According to PET-OMat-S+D3(BJ) (machine-learned potential), ZrS3 (space group P21/m) (-1% uniaxial strain along [100]) (remark: without LO-TO splitting) has an ω_max(Γ) of 520 cm⁻¹. Experimentally, unstrained ZrS3 (P21/m) has a highest zone-centre phonon of 527 cm⁻¹ (298 K, Ag mode, Raman).
At the optB86b-vdW level, ScPdP (space group #189) (remark: doubtful: it includes the strain energy of another functional's geometry) shows a formation energy of -1.26 eV/atom.
At the DFT-r2SCAN level, Ba₇CaCd₂ (space group #1) shows a density ρ of 3.960 g/cm3, an average nearest-neighbour interatomic distance of 3.525 Å, an a of 7.917 Å, a cell length b of 8.189 Å, a lattice constant c of 8.559 Å and an average distance from Ca to its 2 nearest neighbors of 3.346 Å.
At the DFT (LDA) level, Ti₄GaPb (space group #187) shows a D(E) averaged from about 0.2 eV below to about 0.2 eV above EF of 1.090 states/eV per atom.
At the DFT-HSE06 level, Pt₄Ta₃Nb (space group #139) (remark: without LO-TO splitting) shows an ω_max(Γ) of 239 cm⁻¹.
According to PET-OMat-S (machine-learned potential), AuTi₂As₃ (space group #115) (remark: without LO-TO splitting) has an ω_max(Γ) of 225 cm⁻¹.
According to AM05, Li2BaCaBi2 (space group P-3m1) has a formation energy of -0.84 eV/atom.
According to DFT-PBEsol, inverse Heusler Ti₂CoGe has a calculated Eg of 0.00 eV.
According to GFN1-xTB (tight binding), B₂NP (space group #160) (biaxial ε∥ = +1.5%, (0001) plane) has a cell volume per atom of 9.1 Å³ per atom.
According to HISS, InAlPSb (space group #160) has a calculated Eg of 0.71 eV.
According to TM, CaBiBO₄ (space group #12) has a calculated minimum direct band gap of 3.626 eV.
According to optPBE-vdW, MgCdZnS₃ (space group #44) has a directional harmonic mean hole mass ⟨1/mh*⟩⁻¹ of 0.496 m0.
At the r²SCAN+D3(BJ)-ATM level, NaCu4P3 (space group R-3m) shows a D(E) averaged from about 0.2 eV below to about 0.2 eV above EF of 0.425 states/eV per atom.
At the SCAN level, Y2AsTe (space group R-3m) (on the lattice of Y2PTe) shows a D(E) averaged from about 0.2 eV below to about 0.2 eV above EF of 0.348 states/eV per atom and a mean carrier speed at the Fermi energy of 6.588 10⁵ m/s.
At the SevenNet-l3i5 (machine-learned potential) level, K2ZrF6 (space group P-31m) shows an arithmetic mean of the Voigt and Reuss shear moduli of 12.41 GPa, a modulus of elasticity (Hill average) of 32.69 GPa, a stiffness matrix element C11 of 44.30 GPa, a stiffness matrix element C12 of 21.37 GPa, a stiffness matrix element C13 of 23.84 GPa and a stiffness matrix element C33 of 40.50 GPa.
At the GW (G0W0@r²SCAN) level, CdHgZn2Te4 (space group P3m1) shows a calculated minimum direct band gap of 1.158 eV.